| Formula | Space group | Case | Theory | Remark | Result |
|---|---|---|---|---|---|
| bare ruthenium(0001) | - | reaction Ru(cymene)(chd) → C16H21Ru* + H* (by C-H scission; Ru(cymene)(chd) = (1,3-cyclohexadiene)(p-cymene)ruthenium) at a full inhibitor layer of butanethiol (bound by BuSH → C4H9S* + ½ H2; 5.7 per nm²), less one molecule per cell,, 1.57 nm² cell, gas at 10 Pa | transition-state theory on rev-vdW-DF2//r²SCAN+rVV10 | not checked against measurements; an unconfirmed saddle; with estimated vibrations | activation energy of the reaction from the adsorbed state, from the local Arrhenius slope at 250 °C 1.19 eV; base-10 logarithm of the unimolecular rate constant from the adsorbed state in s⁻¹ at 250 °C 0.8; log10(k_−1/s⁻¹) for the reverse step at 250 °C 9.0; lg of the reactive collision probability at the surface at 250 °C -12.3 |
| Sn at the coincidence interface of Mo(110) with TiN(001) | - | most stable site, one solute atom per 0.84 nm², matched at 12:10 surface cells, rotated by 26.2°, TiN strained by -1.9% and -4.1% | DFT-r2SCAN | an idealized interface, with no sites tried inside the TiN | minimum Sn-Mo distance from the solute 2.78 angstrom; Bader charge on the Sn solute atom -0.14 e; tin solute atomic volume from Voronoi analysis 18.5 Å3 |
| gaseous CrF4 | - | name: chromium tetrafluoride | ωB97M-V//ωB97X-D3(BJ) | not checked against measurements | vertical electron affinity 2.16 eV; EA_ad 3.47 eV; VDE (anion) 4.65 eV |
| β-Ga2O3 | C2/m | Ge(Ga)-C(O), charge -1, on the O site with 4 Ga at 1.87 to 2.07 Å and the Ga site with 4 O at 1.84 to 1.87 Å, atom: Ga with 1 C at 1.95 Å and 5 O at 1.96 to 2.23 Å, 1.9 Å from the defect | PBEsol ΔSCF on r²SCAN geometries | such values missed their lab check, which had only other elements | ΔEB(Ga 2p) relative to the same site in the perfect lattice -1.04 eV; Ga 2p binding energy minus its site-averaged value in the defect-free lattice -1.11 eV |
| baddeleyite (O2Zr) | - | Ge(Zr), net spin 0 μB at charge 0 and 1 μB at charge -1 | DFT-HSE06 | one charge is never the lowest (negative U); the host also self-traps holes; from an extrapolated curve; such barriers missed their lab check, and real ones can be far lower | Marcus barrier for valence-band hole capture by the -1 charge state 0.68 eV |
| amorphous InGaZnO_x (In/Ga/Zn molar ratio 1/2/1) | - | Zn atom (bonded to 4 O at 1.90 to 2.18 Å), defect-free, quenched sample 1 | HSE06 on r²SCAN geometries | such values missed their lab check; a learned potential made the glass; the sign means little, as η is near 1 | QCC C_Q for Zn-67 -29.5 MHz |
| (2×1) Si(001) with H termination everywhere else | - | band of the Ge-C stretch of CH3 bonded to Ge (one mode per cell) at the reacting site after the step SiH3CH3(g) → SiH3* + CH3* (at neighbouring atoms of two dimers in one row (bare Ge and bare Ge)), 2.4 nm² cell | r²SCAN+rVV10 | not checked against measurements; this method's intensities are noisy on Si and Ge, and weak ones by twofold or more; the product may have lower forms | IIR per cell (E ⊥ surface) 1.5 km/mol |
| amorphous InGaZnO_x (In/Ga/Zn molar ratio 2/2/1) | - | O atom (bonded to 3 Ga at 1.85 to 2.07 Å), defect-free, quenched sample 3 | LAK on r²SCAN geometries | such values missed their lab check; a learned potential made the glass | ¹⁷O quadrupole coupling C_Q (eQV_zz/h) 5.02 MHz |
| perovskite BaTiO3 | - | (001) film at +2% biaxial strain, space group Amm2, pseudocubic axes a ≤ b | DFT (LDA) | the same calculation in PBEsol on the r2SCAN+rVV10 structure missed its lab check | high-frequency dielectric constant along a 5.75; bb component of the electronic dielectric tensor 5.75; ε^∞_cc 6.31 |
| InP | F-43m | coherent (111) twin boundary, a rotation twin, under 3% compressive strain along the plane's normal, counting the work against that constant stress, repeated every 36 Å | DFT-r2SCAN | not checked against measurements; a shift away from the gap comes only from the repetition | calculated bandgap narrowing -0.018 eV; valence band maximum relative to that of the perfect crystal -0.006 eV; conduction band offset relative to the perfect crystal (positive upward) 0.012 eV |
| bond-breaking step that turns adsorbed CH3CH(CH3)NC(CH3)N into adsorbed CH3CH(CH2)NC(CH3)N plus hydrogen adatom on Al/Co-terminated CoAl(110) | - | - | optB88-vdW//rev-vdW-DF2 | not checked against measurements | ΔE_rxn (species adsorbed separately) -0.23 eV |
| gas-phase dissociative electron attachment e⁻ + Hthd → (CH3)3CC(O)CHC(OH)C(CH2)(CH3)2⁻ (rearranged) + H | - | parent molecule: 2,2,6,6-tetramethyl-3,5-heptanedione (enol) | B2GP-PLYP-D3(BJ)//ωB97X-D3(BJ) | not checked against measurements | thermochemical reaction threshold ΔE(0 K) 1.47 eV |